Computed values

* Cu3Mg2P (space group P63/mmc, no. 194), (10-10) facet, 8.6 Å thick film: PET-OMat-S (machine-learned potential) surface energy 1.09 J/m²